Simulation summary

compound & system & functional & remark & net Bader charge of the phosphorus atom under attack [e] & Bader charge of the leaving oxygen [e] & net atomic charge of the molecule's F from Bader analysis [e] & net Bader charge on the transferring H [e] \\
\hline
phosphosilicate glass with one P to eight Si (modelled as Si32P4O74) & reaction P-O + HF → P-F + H-O of one molecule with one P-O bond, at one 1.58 Å bond picked for a low transition state, with the attacked P bonded to 4 O, and the leaving O to 2 P at an angle of 132° to the bond, in the product & r²SCAN+rVV10 & the glass is a bond-switching model & 3.80 & -1.47 & -0.82 & 0.70 \\